Computed values

Q: What does PET-OMat-S (machine-learned potential) give for TiNbMnRu (F-43m)?
A: The longitudinal wave velocity of the polycrystalline aggregate is 6.312 km s⁻¹, the shear sound speed (polycrystalline) is 3.377 km s⁻¹ and the elastic Debye temperature θ_D is 458.8 K.

Task: estimate the optB88-vdW result for Ba2Ca7 (P-31m).
Answer: mean atomic volume 42.5 A^3/atom

Q: What does hybrid DFT (HSE06) give for a Ta atom occupying a Zr lattice site (site 2 of 3) in Ti2Zr5N7 (I4/mmm, #139) (x_Ta = 4%)?
A: The near-Fermi-level density of states (DOS, window half-width ≈ 0.4 eV) is 0.321 states/eV per atom.

Task: estimate the HSEsol+SOC result for NaBGeO4 (100) (I-4, #82) (4.8 Å slab).
Answer: IP 6.96 eV

Task: estimate the optB88-vdW result for a neutral Pd vacancy (site 3 of 3) in In4Pd5Pt4 (P-1, #2) (26-atom supercell).
Answer: near-Fermi-level density of states (DOS, window half-width ≈ 0.4 eV) 0.439 states/eV per atom

Q: What does r2SCAN+SOC give for Sn2In3RhLa3 (10-10) (P-62m, #189) (6.6 Å slab) (remark: doubtful: it includes the strain energy of another functional's geometry)?
A: The surface formation energy is 0.82 J/m².

Q: What does DFT (LDA) give for a Zr atom occupying a Ca lattice site (6-fold site) in IrCa4O6 (R-3c, #167) (1 out of 16)?
A: The total spin magnetic moment of the cell is 2 μ_B and the largest on-site spin moment is 0.352 μ_B.

Task: estimate the hybrid DFT (HSE06) result for a W atom occupying a Sc lattice site (next to 2 As and 3 S) in Sc8As4S3 (C2/m, #12) (1 out of 16).
Answer: substitutional energy 4.88 eV